* elementary step CH3C(O)O* + O* → CH2C(O)O* + OH* on Ir(100): RPBE//rev-vdW-DF2 (remark: not checked against measurements) energy change of the surface reaction, each species adsorbed on its own 0.35 eV
* the reaction AlF* + H* → Al* + HF* on Al/Ru-terminated RuAl(110): RPBE//rev-vdW-DF2 (remark: this method puts whole depositions too far uphill) energy change of the surface reaction, each species adsorbed on its own 2.33 eV
* reaction Hf(NH2)Cp2Cl2* → Hf(NH2)Cp2Cl* + Cl* on Hf/N-terminated HfN(100): optB88-vdW//rev-vdW-DF2 (remark: this method puts whole depositions too far uphill; an adsorbate's ring lies on the surface, and has nearly left its metal) energy change of the surface reaction, each species adsorbed on its own -0.76 eV
* Cl-terminated Si(100)-(2×1) (one Cl per dimer atom), etch step (*Ge)(*Si)SiCl2 + Cl2(g) → (*Ge)SiCl3 + *SiCl (Cl2 breaking the Si-Si back bond; once the site has reacted with 1 Cl2; Ge in place of one of the site's Si neighbours), supercell cross-section 1.18 nm²: HSE06-D3(BJ)//r2SCAN+rVV10 (remark: not checked against measurements; includes the strain of a crowded layer) E(product) − E(separated reactants) -2.40 eV, ΔE_rxn (separated reactants → product, best site found) -2.65 eV
* CF2O* → CFO* + F* on Rh(100): RPBE//rev-vdW-DF2 (remark: not checked against measurements) energy change of the surface reaction, each species adsorbed on its own -0.87 eV
* reaction cod* → cyclo[CH2CH2CHCHCH2CHCHCH]* + H* on Al/Cu-terminated η2-CuAl(001) (axes b < c < a), cod: 1,5-cyclooctadiene: optB88-vdW//rev-vdW-DF2 (remark: not checked against measurements) energy change of the surface reaction, each species adsorbed on its own 0.18 eV
* bond-breaking step CH3CH2I* → CH2CH2I* + H* on oxygen-precovered molybdenum (110), 10.7 O nm⁻², cell cross-section 1.12 nm^2: RPBE//rev-vdW-DF2 (remark: not checked against measurements; the layer rearranges into a higher form than its reference, and a lower one may exist; the layer rearranges into a lower form than its reference; the layer has a lower arrangement that the search missed) energy change of the surface reaction, each species adsorbed on its own 0.83 eV
* H-terminated Ge(100)-(2×1) (one H per dimer atom), etch step (*Ge)2(*GeH)Ge• + Br2(g) → (*Ge)2(*GeH)GeBr + Br(g) (the dangling bond taking Br from Br2), supercell cross-section 1.28 nm²: r2SCAN+rVV10 (remark: not checked against measurements; other bonds change too; without the halogen atom's spin-orbit coupling) ΔE (separated reactants → separated products) -1.11 eV, reaction energy from separated reactants to adsorbed products -2.33 eV